Crystal; Theory; Remark; Segregation energy, E_seg, with respect to the most stable bulk site in Mo (negative for attraction) [eV]
Ta diffusion along the Σ3 (111)[1-10] symmetric tilt grain boundary in bcc Mo; PBEsol; the same calculation in r2SCAN missed its lab check; 0.04